{"formula": "molybdomenite (lead selenite)", "case": "freestanding sheet, 2-layer stack", "xc": "DFT-LDA", "calculated smallest direct gap [eV]": 3.147, "expt.": "bulk PbSeO3 (P21/m): band gap 3.17 eV"}
{"formula": "rhombohedral LaAlO3", "sg": "R-3c", "case": "neutral Al vacancy, 40-atom cell, from the pure elements", "xc": "SevenNet-0 (machine-learned potential)", "defect formation energy [eV]": 11.3}